Task: estimate the rev-vdW-DF2//r2SCAN+rVV10 result for the etch step F(g) → F (on its neighbour Si), with the surface's Si-Si parted (the first reaction of F• near the Ge-Si back bond of (*Ge)(*Si)(*SiF)GeF) on Si0.5Ge0.5(100)-(2×1), with one F on each dimer atom (near the site: one Si atom starts bonded to Si at 2.34, Si at 2.37, Si at 2.37, Ge at 2.40 Å, 1.22 nm² cell) (remark: r2SCAN+rVV10 missed its lab check on barriers; a barrierless path may exist; a lower path may exist; another bond may react more easily; one random arrangement of the alloy; semilocal DFT tends to lower or remove radicals' barriers; the etchant has already bound at the start; the saddle may be that of another motion).
Answer: activation barrier (from the start of the path) 0.45 eV and transition-state energy (relative to the separated reactants) -3.17 eV

Task: estimate the LAK + Landauer transport result for W occupying Al sites at a symmetric tilt boundary in CsCl-type NiAl (Σ = 5, boundary plane (210), tilt axis [001]) (GB solute coverage = 5.45 atoms nm⁻²) (remark: the same calculation in r2SCAN missed its lab check on pure metals' clean boundaries; may not be converged).
Answer: specific resistance added to the clean boundary's 0.771 fΩ m², specific resistance 1.62 fΩ m², mean electron reflection probability 62.2 % and Landauer conductance per area 0.3834 ×10¹⁵ S/m²

Task: estimate the HSE06-D3(BJ)//r2SCAN+rVV10 result for the reaction P2(g) → P2* (adsorption of a growth species) on clean InSb(110) surface (surface cell area 1.80 nm²) (remark: not checked against measurements).
Answer: adsorption energy (negative if bound) -1.34 eV

Task: estimate the RPBE result for a single Mn adatom on Os(0001) (remark: the same calculation in r2SCAN+rVV10 missed its lab check on barriers).
Answer: hopping diffusion barrier in the easiest direction 0.206 eV

Task: estimate the B3LYP-D4/C-PCM result for the second transition state in the aqueous cleavage of the Si-Si bond of SiF3-SiH(SiH3)2 (a cluster model of silicon) by HF (3 further explicit waters, etchant at 1 mol/L, associative path; at this point: Si-Si breaks).
Answer: Si-Si distance (bond to the leaving group) 3.302 Å and magnitude of the imaginary frequency 84 cm-1

Task: estimate the HSE06 result for a Ca(Al)-Ge(Al) pair in alpha-Al2O3 (charge +1, spin 1/2, about C1 symmetry, nucleus: Ca with 6 O at 2.06 to 2.37 Å, part of the defect, 4.08 Å from the atom with the most spin).
Answer: quadrupole coupling eQVzz/h of ⁴³Ca -5.39 MHz, field-gradient asymmetry η 0.57, net spin on the atom (in its Voronoi cell) 0.015 electrons, net s spin on the atom (in its PAW sphere) 0.003 electrons, net p spin on the atom (in its PAW sphere) 0.006 electrons and net d spin on the atom (in its PAW sphere) 0.009 electrons

Q: What does DD-PBE0 on HSE06 geometries give for a Nb(Zr)-Y(Zr) pair in monoclinic ZrO2 (charge -1, spin 1/2, about C1 symmetry, nucleus: O with 1 Nb at 2.01 Å, 1 Zr at 2.02 Å and 1 Y at 2.19 Å, 2.01 Å from the atom with the most spin)?
A: The isotropic ¹⁷O hyperfine coupling a is 2.33 MHz, the axial ¹⁷O hyperfine coupling b (A∥ = a + 2b) is -1.99 MHz, the quadrupole coupling eQVzz/h of ¹⁷O is 1.62 MHz and the net spin on the atom (in its Voronoi cell) is 0.011 electrons.

Task: estimate the r²SCAN result for an O atom (bonded to 2 In and 1 Ga at 1.90 to 2.17 Å) in a-In–Ga–Zn–O with cation ratio In:Ga:Zn = 1:2:1 (defect-free, melt-quenched sample 7) (remark: such values missed their lab check; a learned potential made the glass).
Answer: quadrupole coupling C_Q of ¹⁷O 4.98 MHz and field-gradient asymmetry η 0.47

Q: What does LAK on r2SCAN geometries give for an H atom (neighbours In at 1.76 Å (which has 4 O), In at 2.25 Å (3 O); nearest O at 2.38 and 2.63 Å) at an O vacancy with one H 2.3 Å away (charge -1; as H on metal; the missing O was bonded to 3 In; the metals nearest to the vacant site are In at 1.5 Å, In at 1.9 Å, In at 2.3 Å, In at 3.1 Å and In at 3.5 Å) in a-In–Ga–Zn–O with cation ratio In:Ga:Zn = 10:1:1 (remark: such values missed their lab check, which had only other elements; a learned potential made the glass; it may ionize in a larger cell; metals trap two of the electrons, and in HSE06 such forms are almost never as stable as charge +1)?
A: The quadrupole coupling C_Q of ²H is 0.050 MHz and the field-gradient asymmetry η is 0.18.

Task: estimate the harmonic transition-state theory on r2SCAN+rVV10//rev-vdW-DF2 result for the reaction Rh(EtCp)(chd)* + H* → Rh(chd)* + EtCpH* on Rh(211) (EtCpH: 1-ethylcyclopentadiene, chd: 1,3-cyclohexadiene) (remark: the same calculation in rev-vdW-DF2 missed its lab check on barriers; an adsorbate's ring lies on the surface, and has nearly left its metal; the path may rise further; only an estimate, as no saddle converged; the slab's lower magnetic state isn't used).
Answer: log10 of the forward rate constant in s⁻¹ (200 °C, per site at unit coverages) -18.5, log10 of the forward rate constant in s⁻¹ (300 °C, per site at unit coverages) -12.9 and log10 of the forward rate constant in s⁻¹ (400 °C, per site at unit coverages) -8.9

Q: What does r2SCAN-D4/SMD//B3LYP-D4 with no outer waters give for the aqueous conversion of [VF2(OH)2(H2O)2]⁻ (distorted octahedral, triplet) to [VF2(OH)2]⁻ (tetrahedral, triplet) (water in the balanced reaction taken as liquid) (remark: not checked against measurements)?
A: The standard Gibbs energy change at 25 °C is 11.7 kJ/mol.

Task: estimate the PBEsol result for a V(W)-H(i) pair in 2H-WS2 (space group P6_3/mmc) (2H, expt. lattice constants, q = -2, Cs defect symmetry).
Answer: bond length H-S (at the defect) 1.377 Å

Q: What does harmonic transition-state theory on rev-vdW-DF2 give for the reaction Ru(Me-amd)2(CO)2* → Ru(Me-amd)(CO)2* + Me-amd* on Ru(0001) precovered with 5.7 NH per nm² (1.59 nm² cell, Me-amd: N,N'-dimethylacetamidinate) (remark: this method missed its lab check on clean surfaces' barriers; may be too fast, as any rise to the separated fragments isn't counted)?
A: The log10 of the forward rate constant in s⁻¹ (200 °C) is 6.6, the log10 of the forward rate constant in s⁻¹ (300 °C) is 7.8, the log10 of the forward rate constant in s⁻¹ (400 °C) is 8.6 and the log10 of the reaction probability per collision from the gas (300 °C, if the layer doesn't block it) is 0.0.

Q: What does r²SCAN give for vacancy-mediated tungsten diffusion in Al2Au (space group Fm-3m) (substituting for Al, as a complex with a vacant Al site)?
A: The Bader charge of W (at the transition state) is 0.45 e, the magnetic moment of W (at the transition state) is 1.59 μB, the relaxation volume (at the transition state) is 0.7 Å³, the shortest W-Au distance (at the transition state) is 2.58 Å and the shortest W-Al distance (at the transition state) is 2.77 Å.

Q: What does HSE06 give for a Mg(B)-H(i) pair in hexagonal BN (at the measured lattice, charge -1, spin 1/2, about Cs symmetry, nucleus: N with 3 B at 1.43 to 1.48 Å, 1.48 Å from the atom with the most spin, mean of 2 alike) (remark: this charge is never the stable one)?
A: The isotropic ¹⁴N hyperfine coupling a is 10.1 MHz, the axial ¹⁴N hyperfine coupling b (A∥ = a + 2b) is 1.94 MHz, the quadrupole coupling eQVzz/h of ¹⁴N is -0.49 MHz, the field-gradient asymmetry η is 0.67, the net spin on the atom (in its Voronoi cell) is 0.046 electrons and the net s spin on the atom (in its PAW sphere) is 0.003 electrons.

Task: estimate the r2SCAN on r2SCAN+rVV10 geometries result for a surface O atom (bonded to 3 Hf, and to Mo of the adsorbate; 1.2 Å below the adsorbate-free surface's top heavy atom) beside intact adsorbed Mo(NtBu)2(NMe2)2 on hydroxylated monoclinic HfO2 (-111) facet with 2.3 terminal OH and 2.3 μ-OH groups per nm² (surface concentration Γ = 0.57 nm⁻²).
Answer: Bader charge of O (ground state) -1.34 e and Bader charge of O (with the core hole, counting its charge) -0.83 e

Q: What does rev-vdW-DF2//r2SCAN+rVV10 give for the reaction Sn(dmae)2* + 2 F* → Sn vacancy + SnF2(dmae)2(g) (dmae = 2-dimethylaminoethoxide) at a top Sn atom (originally bonded to 6 F) on (001) SnF4 (surface unit cell of 1.65 nm²) (remark: not checked against measurements)?
A: The desorption energy of the etch product is 3.69 eV.

Task: estimate the HISS result for H at an interstitial site near the interface between the WS2 monolayer and its amorphous HfO2 overlayer (ML WS2, d = 0.4 Å from interface 2, coordinated by 1 O for q = +1 and by 1 Hf for q = -1) (remark: one site in one model; one charge is only metastable; the same calculation in HSE06 missed its lab check).
Answer: transition level above valence band of monolayer WS2 (+1/0) 4.48 eV and transition level above valence band of monolayer WS2 (+1/-1) 2.90 eV

Q: What does r²SCAN give for a Ga atom (bonded to 5 O at 1.89 to 2.06 Å) in a-In–Ga–Zn–O with cation ratio In:Ga:Zn = 2:3:1 (defect-free, melt-quenched sample 8) (remark: such values missed their lab check; a learned potential made the glass; the sign means little, as η is near 1)?
A: The quadrupole coupling C_Q of ⁷¹Ga is -7.1 MHz and the field-gradient asymmetry η is 0.98.

Task: estimate the ωB97M-V/SMD//B3LYP-D4 with no outer waters result for the aqueous-phase ligand exchange between [WO2(C2HO4)(C2H2O4)(OH)(H2O)] and C2H2O4 yielding [WO2(C2HO4)2(C2H2O4)(H2O)] + H2O (ligand, in any protonation state: oxalate) (remark: not checked against measurements, and ωB97M-V/SMD's mean absolute error on binding constants is 9.3 log units).
Answer: log10 of the equilibrium constant at 25 °C -3.7 and standard Gibbs energy of reaction at 25 °C 20.9 kJ/mol

Q: What does r²SCAN give for the rearranged defect that began as C on Al's site in ReAl6 (space group Cmcm) (initial configuration on aluminum site 8e) (remark: not checked against measurements; a host atom left its site as it relaxed)?
A: The formation energy relative to that of C's most stable site (extreme Al-rich limit, where a native defect costs no energy) is 2.40 eV, the formation energy relative to that of C's most stable site (extreme Re-rich limit, where a native defect costs no energy) is 0.99 eV and the formation energy relative to that of C's most stable site (chemical potentials midway between their two extremes) is 1.21 eV.

Q: What does one-shot HSE06 on r2SCAN+rVV10 orbitals and geometries give for a free-standing wurtzite (P6_3mc) ZnO(10-10) slab with 6 cation layers (p(2×1), clean surfaces, 1 Be on Zn sites per 34 Å², dopants one cation layer below the surface) (remark: the same calculation in r2SCAN+rVV10 missed its lab check)?
A: The segregation energy from the film's middle (negative if favorable) is -0.072 eV per Be.

Task: estimate the PBEsol on HSE06 geometries result for Be(Si) in 3C-SiC (space group F-43m) (3C polytype, charge 0, spin 1, about C2v symmetry, nucleus: Si with 4 C at 1.86 to 1.89 Å, 3.66 Å from the atom with the most spin, mean of 2 alike).
Answer: net spin on the atom (in its Voronoi cell) 0.002 electrons

Q: What does PBEsol give for the band of the antisymmetric C-H stretch of CH3 bonded to C (2 modes per cell) at the reacting site after the step Ru(EtCp)2 → C14H17Ru* + H* (Ru(EtCp)2 dissociates at a C-H bond of an ethyl's CH3) on clean Ir(111) (1.0 nm² supercell) (remark: such values missed their lab check in r2SCAN+rVV10; the product may have lower forms)?
A: The harmonic wavenumber (intensity-weighted mean) is 3010 cm-1.

Q: What does HSE06 on r2SCAN geometries give for a Ga atom (bonded to 4 O at 1.82 to 1.88 Å) in amorphous gallium-zinc oxide (1:2 Ga:Zn) (defect-free, melt-quenched sample 3) (remark: such values missed their lab check; a learned potential made the glass; the sign means little, as η is near 1)?
A: The quadrupole coupling C_Q of ⁷¹Ga is -16.1 MHz.

Task: estimate the r²SCAN result for an O atom (bonded to 1 In and 2 Ga; 3.85 Å from the defect) at an O vacancy holding one H (charge +1; as H on metal; the missing O was bonded to 1 In and 2 Ga; nearest metals Ga at 1.8 Å, Ga at 2.0 Å, In at 2.6 Å, In at 3.3 Å and In at 3.3 Å) in amorphous indium-gallium oxide (2:1 In:Ga) (remark: not checked against measurements; a learned potential made the glass; without the cell's charged background, about 0.2 eV higher per unit of positive charge; with the core hole its sign may differ).
Answer: initial-state O 1s binding-energy shift (relative to its element's mean in the defect-free film) -0.01 eV and initial-state O 1s binding-energy shift (relative to the same atom without the defect) -0.02 eV

Q: What does r2SCAN+rVV10 give for In_2 on F-terminated TiN(111), F filling every site of the next N layer (lowest-energy structure found, unreacted with the surface) (remark: this method missed its lab check; an idealized termination)?
A: The binding energy per atom against isolated adatoms (positive if bound) is 0.16 eV, the energy to detach one atom as an isolated adatom is 0.32 eV and the binding energy per atom against free atoms (positive if bound) is 1.07 eV.

Task: estimate the LAK on r2SCAN geometries result for an O atom (bonded to 1 In and 2 Zn; 2.85 Å from the defect) at an O vacancy holding one H (charge +1; as H on metal; the missing O was bonded to 3 In and 1 Ga; nearest metals Ga at 1.7 Å, In at 2.4 Å, In at 2.4 Å, In at 2.8 Å and Zn at 3.5 Å) in a-In–Ga–Zn–O with cation ratio In:Ga:Zn = 5:1:6 (remark: such values missed their lab check; a learned potential made the glass).
Answer: quadrupole coupling C_Q of ¹⁷O 4.00 MHz

Q: What does ωB97X-D3(BJ) give for the protolytic elimination of HF from Ta(NH2)2F3 + NH3 to form Ta(NH2)3F2 in the gas phase?
A: The Ta-F distance (reacting bond in the first reactant) is 1.89 Å, the Ta-F Mayer bond order (reacting bond in the first reactant) is 1.00, the Hirshfeld charge on the Ta in the first reactant is 0.88 e, the H-N distance (reacting bond in the second reactant) is 1.01 Å and the H-N Mayer bond order (reacting bond in the second reactant) is 1.00.

Q: What does rev-vdW-DF2 give for SiH3N(CH3)2 on PtSi(011) (axes b < a < c), Si termination, precovered with 5.1 F per nm² (1.58 nm² surface supercell) (remark: this method missed its lab check on clean surfaces)?
A: The adsorption energy (negative if bound) is -0.70 eV and the change in adsorption energy from the clean surface (positive if weaker) is 0.68 eV.

Task: estimate the PBEsol on HSE06 geometries result for Pt(Ge) in rutile GeO2 (space group P4_2/mnm) (charge +1, spin 1/2, about D2h symmetry, nucleus: Ge with 6 O at 1.85 to 1.92 Å, 3.48 Å from the atom with the most spin, mean of 4 alike) (remark: the isotropic part lacks core polarization).
Answer: isotropic ⁷³Ge hyperfine coupling a 1.71 MHz and axial ⁷³Ge hyperfine coupling b (A∥ = a + 2b) -0.02 MHz

Task: estimate the r2SCAN + T-matrix and Boltzmann transport result for As on Mg's site in MgO (space group Fm-3m) (neutral, 1 unpaired electron, 1e20 defects/cm³) (remark: this method missed its lab check; leaves out scattering by the defect's spin or reorientation).
Answer: reduction of the lattice thermal conductivity at 300 K 34 % and added thermal resistivity at 300 K 9.6 m K/kW